hexagonal C2 Ga1 Nb4 Zn1 (P-6m2) by N12 -> volume per atom 14.2 Å^3/atom
monoclinic Al2 Na2 P2 S1 (C2/m) by B1WC -> computed E_g (direct) 3.135 eV
AgPt3Cu2Al2 (Fmmm) by PET-MAD-S 1.6 (machine-learned potential) (remark: doubtful: the cell and its end members may not have kept one structure) -> alloy formation enthalpy from the P4/mmm parent compounds Pt2CuAl and Ag2CuAl -2.173 meV atom⁻¹
trigonal Ag2 Ba1 Sr1 Zn2 (P-3m1) by HSE06 hybrid DFT -> volume per atom 28.4 Å^3/atom